DFT results

According to DFT-HSE06, Rb2K2AgAuP2 (space group Pm) has an average volume per atom of 30 Å3/atom. According to SevenNet-l3i5 (machine-learned potential), BaSr3Pb4Bi4S2 (space group Amm2) has an average volume per atom of 38 Å3/atom. According to SG4, tetragonal YAg5Al2 (space group I4/mmm, no. 139) has an average volume per atom of 18 Å3/atom. At the MACE-MPA-0 (machine-learned potential) level, orthorhombic Sc3S (space group Cmcm, no. 63) (uniaxial strain ε = +3% along [010]) shows an average volume per atom of 20 Å3/atom.